DFT results

Calculations on a single Si adatom on bare CoSi2(111), ending in a Si-Co-Si trilayer with r²SCAN+rVV10 yield a minimum adatom–Si distance in the ground-state adsorption geometry of 2.41 Å, an adatom height at the lowest-energy site, relative to the outermost atom of the clean surface of 0.76 Å, an atoms-in-molecules (AIM) charge at the lowest-energy site of 0.17 e and an adatom local spin magnetic moment, magnitude, by Hirshfeld analysis at the energetically most favourable site of 0.00 μB.
With r²SCAN+rVV10, we obtain for a single Ru adatom on bare C54-TiSi2(001) (remark: the adatom is metastable, as it's lower once it enters or rearranges the surface; the thin slab distorts; the surface is metastable, as it has a lower form) a minimum adatom–Si distance in the ground-state adsorption geometry of 2.24 Å, an adatom height at the lowest-energy site, relative to the outermost atom of the clean surface of 1.47 Å, an atoms-in-molecules (AIM) charge at the lowest-energy site of -1.39 e and an adatom local spin magnetic moment, magnitude, by Hirshfeld analysis at the energetically most favourable site of 0.00 μB.
With r²SCAN+rVV10, we obtain for an isolated Rh adatom on Cl-passivated Si(111) with one Cl per top-layer Si atom (remark: the adatom is metastable, as it's lower once it enters or rearranges the surface; it lies within the top layers, so is no ordinary adatom; may depend on the cell and k-mesh) a minimum adatom–Si distance in the ground-state adsorption geometry of 2.33 Å, an adatom height at the lowest-energy site, relative to the outermost atom of the clean surface of -2.75 Å and an adatom local spin magnetic moment, magnitude, by Hirshfeld analysis at the energetically most favourable site of 0.12 μB.
Calculations on a single Co adatom on bare NiSi(010), in the setting Pnma, whose b is the shortest axis with r²SCAN+rVV10 (remark: functionals disagree on its spin; the thin slab distorts; the surface is metastable, as it has a lower form) yield a minimum adatom–Si distance in the ground-state adsorption geometry of 2.23 Å, an adatom height at the lowest-energy site, relative to the outermost atom of the clean surface of 0.43 Å, an atoms-in-molecules (AIM) charge at the lowest-energy site of -0.24 e and an adatom local spin magnetic moment, magnitude, by Hirshfeld analysis at the energetically most favourable site of 1.12 μB.
Calculations on a lone Mo adatom on the Si-alloyed W(110) surface, with Si in 25% of top-layer sites with r²SCAN+rVV10 (remark: the added element's arrangement is assumed) yield a minimum adatom–Si distance in the ground-state adsorption geometry of 2.39 Å, an adatom height at the lowest-energy site, relative to the outermost atom of the clean surface of 1.44 Å, an atoms-in-molecules (AIM) charge at the lowest-energy site of -0.17 e and an adatom local spin magnetic moment, magnitude, by Hirshfeld analysis at the energetically most favourable site of 0.00 μB.